| compound | symmetry | case | method | remark | result |
|---|---|---|---|---|---|
| bare ruthenium(0001) | - | reaction [C5H14NSi]* + HfCpCl3 → Cl* + [C5H14NSi]Hf(C5H5)Cl2* (HfCpCl3 = trichloro(cyclopentadienyl)hafnium) at a full inhibitor layer of (dimethylamino)trimethylsilane (bound by SiMe3(NMe2) → SiC5H14N* + ½ H2; 1.9 per nm²), 1.57 nm² surface unit cell | optB88-vdW//r2SCAN+rVV10 | not checked against measurements; an unconfirmed saddle | energy of the transition state with respect to the separated reactants 0.55 eV; activation barrier relative to the adsorbed state 1.19 eV |
| amorphous oxide of indium, gallium and zinc, metal atomic ratio 1:1:2 | - | - | r²SCAN | a learned potential made the glass | 4-fold coordinated Ga fraction 86 %; 5-fold coordinated Ga fraction 12 %; 6-fold coordinated Ga fraction 1 % |
| amorphous WO₃ with 4.1 × 10¹⁴ OH/cm² (model of W native oxide) | - | reaction [C2H3O2]* + MoO2Cl2 → Cl* + [C2H3O2]MoO2Cl at a full inhibitor layer of acetic acid (bound by AcOH + OH* → C2H3O2* + H2O; 3.4 per nm²), 1.46 nm² surface unit cell | ωB97M-V//r2SCAN+rVV10 | not checked against measurements; one patch of a glass that a learned potential made | energy of the transition state with respect to the separated reactants 1.01 eV; activation barrier relative to the adsorbed state 1.95 eV; energy change of reaction from isolated reactants to adsorbed products -0.24 eV; reaction energy including product desorption, relative to the separated reactants 0.16 eV |
| a-SiO₂ functionalized with OH at 4.1 groups/nm² | - | I atom (in HfI2; bonded to Hf; one of 2 alike) of the adsorbed product of the step O-H* + O-HfI3* → (O)2HfI2* + HI (earlier: HfI4 binds at O-H and loses I as HI), adsorbate coverage of 0.69 per nm² | r2SCAN ΔSCF on r2SCAN+rVV10 geometries | not checked against measurements; one small patch, and a learned potential made the glass; the surface is metastable, as it has a lower form; the product may have lower forms | I 3d5/2 binding energy minus that of I bonded to Hf in gaseous HfI₄ -0.47 eV; I 3d5/2 BE shift, initial-state part (reference: I bonded to Hf in gas-phase HfI₄) -0.16 eV; final-state contribution to the I 3d5/2 core-level shift relative to I bonded to Hf in gas-phase HfI₄ -0.31 eV |
| F atom loss from gaseous CF₃CO upon electron attachment, with rearrangement of the CF₂CO⁻ fragment | - | parent molecule: trifluoroacetyl radical | PBE0-D3(BJ)//ωB97X-D3(BJ) | not checked against measurements | thermochemical threshold Eth(0 K) 2.52 eV |
| gas-phase reaction Hf(NMe2)3(O2CH) → HfH(NMe2)3 + CO2 | - | - | ωB97M-V//PBE0-D3(BJ) | not checked against measurements | ΔH_rxn at 298 K 178.4 kJ mol⁻¹; reaction free energy at 298 K and 1 bar 136 kJ mol⁻¹; reaction free energy at 500 K and 1 bar 105 kJ mol⁻¹; reaction free energy at 700 K and 1 bar 75 kJ mol⁻¹ |
| SrPtIn₄ | Cmcm, #63 | geometry optimized at the r²SCAN level, axis convention a < c < b | HSE06 | - | a-axis ρ₀λ figure of merit in the constant-mean-free-path approximation 13.7 ×10⁻¹⁶ Ω m²; resistivity–mean free path product for transport along b, constant-λ approximation 25.1 ×10⁻¹⁶ Ω m²; resistivity–mean free path product for transport along c, constant-λ approximation 18.6 ×10⁻¹⁶ Ω m²; constant-mean-free-path ρλ (harmonic mean over the three principal axes) 18.0 ×10⁻¹⁶ Ω m² |
| ZnTe | F-43m | In on Zn's site | DD-RSH-CAM | spin-orbit coupling matters here, and is left out; this method missed its lab check | E(+/-) - E_VBM 2.15 eV; E_CBM - E(+/-) 0.66 eV |
| clean (0001) surface of cobalt | - | Xe atom (no bond to the surface) of reacted XeF2 (split into Xe (with no bond to the surface) and 2 × F (on Co)), adsorbate coverage of 1.19 per nm² | r2SCAN ΔSCF on r2SCAN+rVV10 geometries | its lab check passed, but had no case like this; other products may be lower | Xe 3d5/2 XPS peak position on a Fermi-referenced binding-energy scale calibrated with one measured line 669.97 eV |
| gas-phase DEA reaction RuO₂F + e⁻ → RuO₂⁻ + F | - | - | ωB97M-V//ωB97X-D3(BJ) | not checked against measurements | thermochemical threshold Eth(0 K) 1.60 eV |
| polar orthorhombic (Pca21) ZrO₂ with Sr on 3.12% of the cation sites and compensating vacancies on 1.56% of the O sites | - | ε = -2% (biaxial), (001) film, Zr₃₁SrO₆₃ SQS supercell, uniform P reversal, spacer and polar layers trading places | r2SCAN+rVV10 | - | mean anion shift relative to the cation sublattice 0.568 Å; average effective charge carried by an anion during switching -2.05 e |
| YNi₂Si₂ | I4/mmm, #139 | grain-boundary-free, perfectly rough surfaces (p = 0), orientationally averaged | r2SCAN + SOC + a Boltzmann size-effect model | not checked against measurements; its bulk resistivity comes from a calculation that missed its lab check | 295 K resistivity of a 5 nm-thick film 29.2 uOhm cm; 295 K resistivity of a 10 nm-thick film 23.6 uOhm cm; 295 K resistivity of a 20 nm-thick film 20.7 uOhm cm; 295 K resistivity of a 50 nm-thick film 19.0 uOhm cm |
| gaseous Mo(EtCp)(CO) | - | name: carbonyl(ethylcyclopentadienyl)molybdenum | PBE0-D3(BJ)//ωB97X-D3(BJ) | not checked against measurements | vertical electron affinity 0.60 eV |
| HfO2 | Pca21 | vacancy of O, on the O site with 4 Hf neighbours at a mean 2.18 Å, net spin 1 μB at charge +1 and 0 μB at charge 0, in a metastable form at charge +1 | HISS + one-dimensional multiphonon theory with HSE06 coupling | other routes probably dominate; depends on where the coupling is taken; such values missed their lab check badly, and real capture can be far faster | electron-capture cross section of the +1 charge state at 300 K, direct multiphonon process 1.6e-18 cm² |
| MoSi₂ (molybdenum disilicide) | I4/mmm, #139 | Si-on-Mo antisite defect | RPBE + dilute-defect thermodynamics | not checked against measurements; may not be converged with the cell's size | effective E_f of the defect in stoichiometric material at low T 3.73 eV |
| clean CoSi₂(111) surface terminated by a Si-Co-Si trilayer | - | etch step HBr(g) → Br (on 1 Co and 1 Si) + H (on 1 Co and 1 Si) (HBr breaking its H-Br bond), surface unit cell of 1.10 nm² | RPBE//r2SCAN+rVV10 | not checked against measurements | Ea from the adsorbed state 0.28 eV; ETS − E_separated reactants 0.30 eV; activation energy of the reverse reaction 1.45 eV |